First-principles data

| crystal | symmetry | system | method | remark | result |
|---|---|---|---|---|---|
| CuNiCo4 (11-20) | P3m1 | 3.7 Å slab | DFT (r2SCAN) | - | electron work function 4.4 eV |
| Ga3In2Sb5 (100) | I-4m2 | 4.4 Å slab | r2SCAN+rVV10 | - | E_vac − E_VBM 4.9 eV |
| Ni3CoB4 | Pm | - | PET-OMat-S (machine-learned potential) | - | G_VRH 111.8 GPa; E_Hill 294.5 GPa; highest zone-center phonon frequency of the computed cell 753.5 cm⁻¹; excess enthalpy over a mechanical mixture of Pnma CoB and Pnma NiB -3.698 meV per atom; Voigt-Reuss-Hill Poisson ratio ν_VRH 0.316; polycrystalline longitudinal elastic wave velocity vl 7.577 km s⁻¹ |
| Ca5SrSe6 (010) | C2/m | 18.9 Å slab | r2SCAN+D3(BJ) | - | electron affinity χ 2.5 eV |
| Ga4InPt3Ca2 | P-4m2 | neutral missing Ga atom (v_Ga) (site 3 of 3), 30-atom simulation cell, with respect to the elemental phases | DFT (r2SCAN) | - | formation enthalpy 0.7 eV |
| PdS | P63/mmc | (11-20) surface, 9.0 Å film | DFT (LDA) | - | mean density of states in a window of roughly ±0.2 eV centred on EF 0.550 states/eV per atom |
| Ti7C3N4 | R-3m | - | hybrid DFT (HSE06) | - | mean density of states in a window of roughly ±0.4 eV centred on EF 0.249 states/eV per atom |
| In3Ag (11-20) | P-6m2 | 4.8 Å slab | AM05 | - | calculated bandgap 0.0 eV |
| AgSr2SbO6 | I4/m | - | DFT-PBEsol | - | formation energy -1.8 eV atom⁻¹ |
| ferroelectric LiNbO3 | R3c | Te substituting for Nb, 25% Te | DFT (r2SCAN) | - | unit-cell parameter a 5.149 Å; length of lattice vector c 13.93 Å; mean dopant-site bond length (CN = 6) 2.044 Å; change in average atomic volume 0.763 % |
| LaFeF6 | Fm-3m | (001) surface, 12.8 Å film | HSE12 | - | magnetization M 0.6 μB per atom |
| Ag4Mg6Ba | P-6m2 | neutral missing Mg atom (v_Mg) (11-fold site), 33-atom simulation cell, with respect to the elemental phases | r2SCAN+SOC | doubtful: it includes the strain energy of another functional's geometry | formation enthalpy 1.3 eV |